DFT results

At the r2SCAN+rVV10 level, the reaction O-H* + Mn(EtCp)2 → O-Mn(EtCp)* + EtCpH (Mn(EtCp)2 = bis(ethylcyclopentadienyl)manganese) on methylated a-SiO2 (SiOCH model) with 2.8 Si-CH3 and 1.4 OH per nm² (in-plane cell area 1.45 nm²) (remark: one patch of a glass that a learned potential made; the slab may have a lower form) shows a d(Mn–O) of the new bond in the product of 1.86 Å.